Relaxed structures from a DFT study of Zr on Ta's site at the 1/2⟨111⟩ 71° mixed dislocation in Ta (Im-3m)

They can include metastable forms and reference structures, such as a clean host or a free molecule. Learned potentials proposed many of the starting structures, and made any amorphous part.

The defect in the dipole's cell (Ta413Zr), relaxed in PBEsol with the first 231 atoms held:
414
Lattice="30.8487 0 -0.4737 1.2608 27.9065 0.4453 0 0 8.5265" pbc="T T T"
Ta 14.874 15.332 0.028
Ta 7.152 10.682 0.148
Ta 10.999 13.112 0.087
Ta 7.092 15.407 0.147
Ta 19.155 22.257 0.098
Ta 10.897 8.396 0.165
Ta 3.28 12.8 0.208
Ta 23.549 24.294 0.231
Ta 4.018 3.467 0.433
Ta 8.194 5.916 0.442
Ta 27.9 21.998 0.473
Ta 8.321 1.388 0.553
Ta 12.544 3.618 0.685
Ta 25.194 19.517 0.75
Ta 13.573 13.009 0.996
Ta 13.613 17.757 0.997
Ta 17.624 19.985 0.979
Ta 9.647 20.142 1.04
Ta 5.534 22.376 1.026
Ta 13.698 22.417 1.038
Ta 1.227 24.447 0.955
Ta 9.606 24.735 1.019
Ta 5.402 26.893 0.951
Ta 6.077 8.172 1.098
Ta 9.707 10.812 1.052
Ta 5.829 12.969 1.112
Ta 9.69 15.467 1.05
Ta 5.74 17.719 1.105
Ta 21.946 22.139 1.067
Ta 17.883 24.565 1.094
Ta 13.751 26.983 1.077
Ta 1.963 15.114 1.179
Ta 1.703 19.909 1.154
Ta 26.382 24.253 1.28
Ta 2.677 1.157 1.415
Ta 6.875 3.611 1.431
Ta 30.835 22.162 1.491
Ta 11.108 1.388 1.567
Ta 11.217 5.923 1.664
Ta 31.465 17.425 1.678
Ta 27.564 19.526 1.82
Ta 8.526 8.387 1.937
Ta 16.213 17.662 1.913
Ta 20.225 19.872 1.871
Ta 4.061 24.584 1.924
Ta 8.203 26.988 1.936
Ta 12.26 10.707 1.957
Ta 8.401 13.1 2.016
Ta 12.291 15.434 1.957
Ta 8.356 17.796 2.011
Ta 4.319 20.026 2.043
Ta 12.322 20.127 1.968
Ta 16.417 22.349 1.992
Ta 8.263 22.433 1.974
Ta 12.353 24.729 1.994
Ta 4.626 10.489 2.079
Ta 4.515 15.278 2.082
Ta 24.877 21.99 2.094
Ta 20.705 24.43 2.068
Ta 16.543 26.885 2.065
Ta 5.258 5.752 2.266
Ta 29.218 24.302 2.327
Ta 5.515 1.293 2.397
Ta 9.711 3.66 2.478
Ta 13.907 1.295 2.568
Ta 22.75 19.713 2.738
Ta 30.013 19.743 2.659
Ta 2.568 26.757 2.815
Ta 10.998 13.112 2.929
Ta 14.874 15.332 2.871
Ta 10.988 17.809 2.925
Ta 14.983 20.069 2.899
Ta 2.786 22.284 2.927
Ta 19.155 22.257 2.94
Ta 10.982 22.448 2.926
Ta 6.848 24.683 2.892
Ta 10.978 27.022 2.926
Ta 10.897 8.396 3.007
Ta 7.152 10.682 2.99
Ta 7.092 15.407 2.989
Ta 3.157 17.596 3.046
Ta 6.974 20.103 2.959
Ta 15.106 24.668 2.965
Ta 3.28 12.8 3.051
Ta 23.549 24.294 3.073
Ta 4.018 3.467 3.275
Ta 8.194 5.916 3.284
Ta 27.9 21.998 3.315
Ta 8.321 1.388 3.396
Ta 12.544 3.618 3.527
Ta 25.193 19.517 3.592
Ta 13.573 13.009 3.838
Ta 13.613 17.757 3.839
Ta 17.624 19.985 3.821
Ta 1.227 24.447 3.798
Ta 5.402 26.893 3.793
Ta 6.078 8.172 3.94
Ta 9.707 10.812 3.894
Ta 9.69 15.466 3.893
Ta 5.74 17.719 3.947
Ta 9.647 20.142 3.882
Ta 21.946 22.139 3.909
Ta 5.534 22.376 3.869
Ta 13.698 22.417 3.88
Ta 17.883 24.565 3.937
Ta 9.606 24.735 3.861
Ta 13.751 26.983 3.919
Ta 5.829 12.969 3.954
Ta 1.963 15.114 4.021
Ta 1.703 19.909 3.996
Ta 26.382 24.253 4.122
Ta 2.677 1.157 4.257
Ta 6.875 3.611 4.273
Ta 30.835 22.162 4.333
Ta 11.108 1.388 4.409
Ta 11.216 5.923 4.506
Ta 31.465 17.425 4.52
Ta 27.564 19.526 4.662
Ta 20.225 19.872 4.714
Ta 8.527 8.387 4.779
Ta 12.26 10.707 4.799
Ta 12.291 15.434 4.799
Ta 16.213 17.662 4.755
Ta 12.322 20.127 4.81
Ta 16.417 22.349 4.834
Ta 8.263 22.433 4.816
Ta 4.061 24.584 4.767
Ta 12.353 24.729 4.836
Ta 8.203 26.988 4.778
Ta 4.626 10.489 4.921
Ta 8.401 13.1 4.858
Ta 4.515 15.278 4.924
Ta 8.356 17.796 4.853
Ta 4.319 20.026 4.885
Ta 24.877 21.99 4.937
Ta 20.705 24.43 4.911
Ta 16.543 26.885 4.907
Ta 5.258 5.752 5.108
Ta 5.515 1.293 5.239
Ta 29.218 24.302 5.169
Ta 9.711 3.66 5.32
Ta 13.907 1.295 5.41
Ta 30.013 19.743 5.501
Ta 22.75 19.713 5.581
Ta 14.874 15.332 5.713
Ta 14.984 20.069 5.741
Ta 6.848 24.683 5.734
Ta 2.568 26.757 5.657
Ta 10.897 8.396 5.849
Ta 7.152 10.682 5.833
Ta 10.999 13.113 5.771
Ta 7.092 15.407 5.831
Ta 10.988 17.809 5.767
Ta 6.974 20.103 5.801
Ta 2.786 22.284 5.769
Ta 19.155 22.257 5.782
Ta 10.982 22.448 5.768
Ta 15.106 24.668 5.807
Ta 10.978 27.022 5.768
Ta 3.28 12.8 5.893
Ta 3.157 17.596 5.889
Ta 23.549 24.295 5.915
Ta 4.018 3.467 6.117
Ta 8.194 5.916 6.127
Ta 8.321 1.388 6.238
Ta 27.899 21.998 6.158
Ta 12.544 3.618 6.369
Ta 25.194 19.517 6.434
Ta 1.227 24.447 6.64
Ta 5.402 26.893 6.635
Ta 9.707 10.812 6.736
Ta 13.573 13.009 6.68
Ta 9.69 15.467 6.735
Ta 13.613 17.757 6.681
Ta 17.624 19.985 6.663
Ta 9.647 20.142 6.724
Ta 5.534 22.376 6.711
Ta 13.698 22.417 6.722
Ta 9.606 24.735 6.703
Ta 6.077 8.172 6.782
Ta 5.829 12.969 6.796
Ta 5.74 17.719 6.789
Ta 1.703 19.909 6.838
Ta 21.946 22.139 6.751
Ta 17.883 24.565 6.779
Ta 13.751 26.983 6.761
Ta 1.963 15.114 6.864
Ta 26.382 24.253 6.964
Ta 2.677 1.157 7.099
Ta 6.875 3.611 7.115
Ta 30.835 22.162 7.175
Ta 11.108 1.388 7.251
Ta 11.217 5.923 7.347
Ta 31.465 17.425 7.362
Ta 27.564 19.526 7.504
Ta 8.527 8.387 7.621
Ta 12.26 10.707 7.641
Ta 12.291 15.434 7.642
Ta 16.213 17.662 7.598
Ta 20.225 19.872 7.555
Ta 4.061 24.584 7.609
Ta 8.203 26.988 7.62
Ta 8.401 13.1 7.7
Ta 8.356 17.796 7.695
Ta 4.319 20.026 7.727
Ta 12.322 20.127 7.653
Ta 16.417 22.349 7.676
Ta 8.263 22.433 7.659
Ta 12.353 24.729 7.678
Ta 16.543 26.885 7.75
Ta 4.626 10.49 7.763
Ta 4.515 15.278 7.767
Ta 24.877 21.99 7.778
Ta 20.705 24.43 7.752
Ta 5.258 5.752 7.95
Ta 29.218 24.303 8.01
Ta 5.515 1.293 8.081
Ta 9.712 3.66 8.162
Ta 13.907 1.295 8.252
Ta 30.014 19.743 8.343
Ta 22.751 19.713 8.422
Ta 2.568 26.757 8.5
Ta 10.988 17.809 8.61
Ta 6.974 20.103 8.643
Ta 14.983 20.069 8.584
Ta 2.786 22.284 8.612
Ta 10.982 22.448 8.611
Ta 6.848 24.683 8.577
Ta 15.106 24.668 8.65
Ta 10.978 27.022 8.611
Ta 3.157 17.596 8.731
Ta 22.343 0.928 -0.161
Ta 18.206 3.348 -0.178
Ta 30.354 10.197 -0.19
Ta 30.264 14.946 -0.198
Ta 26.49 3.175 -0.107
Ta 22.392 5.493 -0.123
Ta 30.561 5.538 -0.111
Ta 26.451 7.773 -0.126
Ta 18.465 7.929 -0.066
Ta 22.477 10.164 -0.08
Ta 26.404 12.452 -0.139
Ta 22.519 14.907 -0.08
Ta 30.693 1.02 -0.036
Ta 14.78 10.533 0.033
Ta 18.658 12.715 -0.024
Ta 3.541 8.005 0.233
Ta 19.362 26.75 0.204
Ta 27.773 26.524 0.362
Ta 16.73 1.161 0.71
Ta 25.115 0.891 0.829
Ta 20.984 3.242 0.794
Ta 25.115 5.461 0.829
Ta 16.936 5.656 0.816
Ta 29.122 7.812 0.8
Ta 25.107 10.112 0.83
Ta 29.002 12.508 0.766
Ta 25.094 14.804 0.826
Ta 28.941 17.232 0.765
Ta 29.248 3.231 0.863
Ta 21.104 7.845 0.858
Ta 17.311 10.375 0.935
Ta 21.216 12.586 0.889
Ta 17.431 15.201 0.941
Ta 21.31 17.381 0.883
Ta 13.339 8.199 1.019
Ta 2.088 10.319 1.183
Ta 22.185 26.616 1.189
Ta 2.46 5.63 1.303
Ta 30.579 26.62 1.36
Ta 19.549 1.026 1.692
Ta 15.386 3.482 1.688
Ta 23.772 7.787 1.749
Ta 27.742 10.121 1.745
Ta 27.692 14.816 1.739
Ta 27.893 0.923 1.82
Ta 23.739 3.178 1.763
Ta 27.837 5.478 1.783
Ta 19.669 5.561 1.766
Ta 19.875 10.256 1.844
Ta 23.802 12.488 1.8
Ta 23.832 17.207 1.798
Ta 15.864 8.042 1.885
Ta 16.117 12.863 1.907
Ta 19.972 15.052 1.851
Ta 0.73 12.637 2.147
Ta 0.926 7.889 2.188
Ta 24.985 26.523 2.19
Ta 1.186 3.33 2.305
Ta 30.264 14.945 2.644
Ta 22.341 0.925 2.68
Ta 26.494 3.168 2.733
Ta 18.204 3.345 2.663
Ta 22.39 5.487 2.716
Ta 30.565 5.537 2.73
Ta 14.145 5.773 2.69
Ta 26.456 7.772 2.714
Ta 30.357 10.198 2.651
Ta 26.408 12.458 2.7
Ta 26.386 17.102 2.704
Ta 30.694 1.02 2.806
Ta 18.458 7.929 2.774
Ta 22.475 10.165 2.758
Ta 18.656 12.718 2.817
Ta 22.518 14.909 2.761
Ta 18.78 17.54 2.821
Ta 14.78 10.533 2.874
Ta 19.362 26.75 3.046
Ta 3.541 8.005 3.076
Ta 27.773 26.524 3.203
Ta 16.729 1.16 3.552
Ta 20.982 3.239 3.635
Ta 29.125 7.811 3.641
Ta 29.005 12.509 3.61
Ta 28.941 17.232 3.607
Ta 25.114 0.887 3.674
Ta 29.251 3.228 3.707
Ta 25.139 5.422 3.655
Ta 16.933 5.654 3.66
Ta 21.061 7.841 3.685
Ta 25.126 10.148 3.659
Ta 21.216 12.587 3.73
Ta 25.094 14.806 3.669
Ta 21.309 17.381 3.725
Ta 17.309 10.378 3.779
Ta 17.431 15.201 3.783
Ta 13.339 8.199 3.86
Ta 2.088 10.319 4.025
Ta 22.185 26.615 4.031
Ta 2.461 5.63 4.145
Ta 30.579 26.62 4.202
Ta 19.548 1.024 4.533
Ta 15.385 3.482 4.531
Ta 23.739 3.177 4.605
Ta 27.84 5.475 4.625
Ta 19.666 5.558 4.607
Zr 23.77 7.783 4.631
Ta 27.74 10.12 4.587
Ta 23.802 12.491 4.641
Ta 27.693 14.816 4.582
Ta 23.832 17.208 4.641
Ta 27.893 0.922 4.664
Ta 15.864 8.042 4.729
Ta 19.875 10.253 4.686
Ta 16.116 12.864 4.75
Ta 19.972 15.053 4.693
Ta 0.928 7.889 5.029
Ta 0.731 12.638 4.989
Ta 24.985 26.522 5.032
Ta 1.187 3.329 5.148
Ta 22.343 0.925 5.521
Ta 18.204 3.345 5.505
Ta 14.144 5.774 5.533
Ta 30.356 10.199 5.492
Ta 26.405 12.453 5.547
Ta 30.264 14.946 5.486
Ta 26.386 17.102 5.546
Ta 30.694 1.019 5.648
Ta 26.492 3.173 5.579
Ta 22.366 5.453 5.578
Ta 30.563 5.536 5.572
Ta 26.495 7.767 5.573
Ta 18.462 7.928 5.62
Ta 22.459 10.202 5.619
Ta 22.519 14.909 5.602
Ta 14.78 10.534 5.717
Ta 18.655 12.715 5.658
Ta 18.779 17.54 5.664
Ta 3.541 8.005 5.918
Ta 19.362 26.75 5.889
Ta 27.773 26.524 6.046
Ta 16.728 1.16 6.395
Ta 28.941 17.232 6.45
Ta 25.116 0.887 6.514
Ta 20.98 3.235 6.481
Ta 29.25 3.228 6.549
Ta 25.116 5.456 6.518
Ta 16.932 5.655 6.501
Ta 21.1 7.846 6.545
Ta 29.129 7.812 6.487
Ta 25.109 10.113 6.518
Ta 29.004 12.511 6.451
Ta 25.095 14.807 6.512
Ta 17.308 10.377 6.62
Ta 21.213 12.592 6.576
Ta 17.431 15.2 6.625
Ta 21.309 17.381 6.567
Ta 13.34 8.2 6.703
Ta 2.088 10.319 6.868
Ta 22.185 26.616 6.874
Ta 2.461 5.63 6.987
Ta 30.579 26.62 7.044
Ta 19.548 1.025 7.377
Ta 23.741 3.178 7.448
Ta 15.386 3.482 7.374
Ta 19.669 5.561 7.45
Ta 27.741 10.123 7.43
Ta 27.692 14.814 7.424
Ta 27.891 0.924 7.505
Ta 27.837 5.477 7.467
Ta 23.77 7.788 7.514
Ta 19.874 10.255 7.528
Ta 23.801 12.488 7.484
Ta 19.972 15.053 7.535
Ta 23.832 17.207 7.484
Ta 15.866 8.042 7.57
Ta 16.117 12.863 7.592
Ta 0.73 12.637 7.832
Ta 0.927 7.889 7.872
Ta 24.985 26.523 7.875
Ta 1.186 3.33 7.991
Ta 14.145 5.774 8.375
Ta 26.387 17.102 8.388
Ta 18.779 17.54 8.506

The defect in the perfect supercell (Ta215Zr), relaxed in PBEsol with the first 36 atoms held:
216
Lattice="21.4369 0 -0.9474 12.0583 20.8855 0 0 0 8.5265" pbc="T T T"
Ta 8.039 9.283 0
Ta 12.058 11.603 0
Ta 24.117 13.924 0
Ta 20.097 16.244 0
Ta 10.719 9.283 0.947
Ta 6.699 11.603 0.947
Ta 18.757 13.924 0.947
Ta 22.777 16.244 0.947
Ta 9.379 6.962 1.895
Ta 9.379 11.603 1.895
Ta 21.437 13.924 1.895
Ta 21.437 18.565 1.895
Ta 8.039 9.283 2.842
Ta 12.058 11.603 2.842
Ta 24.117 13.924 2.842
Ta 20.097 16.244 2.842
Ta 10.719 9.283 3.79
Ta 6.699 11.603 3.79
Ta 18.757 13.924 3.79
Ta 22.777 16.244 3.79
Ta 9.379 6.962 4.737
Ta 9.379 11.603 4.737
Ta 21.437 13.924 4.737
Ta 21.437 18.565 4.737
Ta 8.039 9.283 5.684
Ta 12.058 11.603 5.684
Ta 24.117 13.924 5.684
Ta 20.097 16.244 5.684
Ta 10.719 9.283 6.632
Ta 6.699 11.603 6.632
Ta 18.757 13.924 6.632
Ta 22.777 16.244 6.632
Ta 9.379 6.962 7.579
Ta 9.379 11.603 7.579
Ta 21.437 13.924 7.579
Ta 21.437 18.565 7.579
Ta 8.041 -0.001 0
Ta 4.027 2.32 0
Ta 12.055 2.321 0
Zr 20.097 2.321 0
Ta 8.041 4.642 0
Ta 16.07 4.646 0
Ta 4.024 6.964 0
Ta 12.056 6.964 0
Ta 20.097 6.971 0
Ta 16.076 9.286 -0.001
Ta 24.119 9.286 0
Ta 20.097 11.607 0
Ta 8.038 13.922 0
Ta 16.078 13.923 0
Ta 12.058 16.24 0
Ta 28.134 16.241 0
Ta 16.082 18.563 0
Ta 24.114 18.563 0
Ta 28.128 20.882 -0.001
Ta 10.717 -0.001 0.947
Ta 6.703 2.32 0.947
Ta 14.731 2.321 0.946
Ta 2.688 4.645 0.948
Ta 10.717 4.642 0.948
Ta 6.702 6.964 0.947
Ta 14.733 6.964 0.947
Ta 22.78 6.968 0.946
Ta 18.758 9.287 0.946
Ta 14.738 11.603 0.947
Ta 22.777 11.605 0.947
Ta 10.718 13.921 0.948
Ta 26.796 13.923 0.948
Ta 14.739 16.241 0.948
Ta 10.719 18.557 0.947
Ta 18.76 18.563 0.947
Ta 26.792 18.563 0.947
Ta 14.746 20.881 0.947
Ta 18.732 4.684 0.963
Ta 30.79 20.842 0.963
Ta 13.393 -0.002 1.895
Ta 1.39 2.32 1.908
Ta 9.379 2.321 1.894
Ta 17.408 2.321 1.896
Ta 5.364 4.645 1.894
Ta 13.393 4.644 1.895
Ta 21.442 4.649 1.897
Ta 17.412 6.972 1.9
Ta 5.361 9.284 1.894
Ta 13.397 9.284 1.895
Ta 21.438 9.287 1.895
Ta 17.417 11.604 1.895
Ta 25.457 11.604 1.894
Ta 13.398 13.922 1.894
Ta 9.379 16.24 1.894
Ta 17.419 16.243 1.894
Ta 25.456 16.243 1.895
Ta 13.402 18.56 1.894
Ta 29.47 18.556 1.9
Ta 17.422 20.882 1.893
Ta 8.04 -0.001 2.842
Ta 4.031 2.321 2.846
Ta 12.057 2.321 2.841
Ta 8.04 4.642 2.842
Ta 16.072 4.645 2.842
Ta 4.024 6.965 2.842
Ta 12.057 6.963 2.843
Ta 20.098 6.968 2.842
Ta 16.077 9.285 2.843
Ta 24.117 9.284 2.841
Ta 20.097 11.605 2.843
Ta 8.039 13.922 2.843
Ta 16.078 13.923 2.842
Ta 12.059 16.239 2.842
Ta 28.135 16.242 2.843
Ta 16.081 18.562 2.842
Ta 24.115 18.564 2.843
Ta 12.063 20.878 2.844
Ta 28.13 20.883 2.842
Ta 20.096 2.321 2.882
Ta 10.718 -0.001 3.789
Ta 6.702 2.321 3.79
Ta 14.734 2.321 3.787
Ta 2.686 4.645 3.79
Ta 10.718 4.642 3.789
Ta 18.755 4.647 3.791
Ta 6.701 6.963 3.79
Ta 14.736 6.963 3.791
Ta 22.78 6.965 3.787
Ta 18.758 9.284 3.791
Ta 14.737 11.604 3.79
Ta 22.777 11.605 3.789
Ta 10.719 13.922 3.79
Ta 26.796 13.923 3.79
Ta 14.738 16.243 3.788
Ta 10.719 18.559 3.789
Ta 18.759 18.564 3.79
Ta 26.794 18.564 3.791
Ta 14.744 20.882 3.789
Ta 30.813 20.88 3.79
Ta 5.361 -0.001 4.737
Ta 13.397 -0.001 4.736
Ta 1.346 2.321 4.737
Ta 9.379 2.321 4.737
Ta 17.412 2.321 4.736
Ta 5.361 4.642 4.737
Ta 13.397 4.643 4.736
Ta 21.44 4.647 4.736
Ta 17.416 6.966 4.738
Ta 5.36 9.284 4.737
Ta 13.397 9.284 4.737
Ta 21.437 9.284 4.735
Ta 17.417 11.604 4.737
Ta 25.457 11.604 4.737
Ta 13.398 13.922 4.737
Ta 9.379 16.242 4.738
Ta 17.418 16.243 4.736
Ta 25.456 16.243 4.737
Ta 13.4 18.561 4.735
Ta 29.473 18.561 4.739
Ta 20.098 2.321 5.644
Ta 8.04 -0.001 5.684
Ta 4.024 2.32 5.686
Ta 12.055 2.321 5.683
Ta 8.04 4.642 5.684
Ta 16.072 4.646 5.684
Ta 4.022 6.963 5.682
Ta 12.057 6.963 5.684
Ta 20.097 6.968 5.684
Ta 16.078 9.284 5.685
Ta 24.118 9.285 5.683
Ta 20.097 11.605 5.684
Ta 8.039 13.922 5.685
Ta 16.078 13.923 5.684
Ta 12.058 16.243 5.683
Ta 28.136 16.243 5.685
Ta 16.08 18.564 5.683
Ta 24.115 18.564 5.684
Ta 12.061 20.881 5.682
Ta 28.13 20.882 5.684
Ta 10.717 0 6.631
Ta 6.701 2.321 6.632
Ta 14.726 2.321 6.627
Ta 2.685 4.644 6.631
Ta 10.717 4.642 6.631
Ta 18.752 4.65 6.629
Ta 6.701 6.963 6.631
Ta 14.734 6.965 6.632
Ta 22.783 6.972 6.626
Ta 18.757 9.288 6.632
Ta 14.738 11.603 6.632
Ta 22.777 11.605 6.631
Ta 10.718 13.922 6.631
Ta 26.796 13.923 6.632
Ta 14.739 16.242 6.631
Ta 10.718 18.559 6.631
Ta 18.759 18.564 6.631
Ta 26.792 18.562 6.631
Ta 14.744 20.883 6.631
Ta 30.811 20.878 6.629
Ta 5.364 -0.002 7.579
Ta 1.349 2.32 7.577
Ta 9.379 2.321 7.579
Ta 17.367 2.321 7.566
Ta 5.364 4.644 7.579
Ta 13.394 4.645 7.58
Ta 21.463 4.685 7.562
Ta 17.414 6.968 7.58
Ta 5.36 9.284 7.579
Ta 13.397 9.284 7.579
Ta 21.437 9.287 7.58
Ta 17.417 11.605 7.579
Ta 25.457 11.604 7.578
Ta 13.398 13.923 7.579
Ta 9.378 16.24 7.579
Ta 17.418 16.243 7.579
Ta 25.455 16.243 7.579
Ta 13.404 18.555 7.574
Ta 29.473 18.559 7.58
Ta 25.452 20.882 7.58
Ta 12.084 20.843 8.511
